Task: estimate the r²SCAN+rVV10 and r²SCAN result for monoclinic GeAs [#12].
Answer: mean longitudinal optical phonon energy 25 meV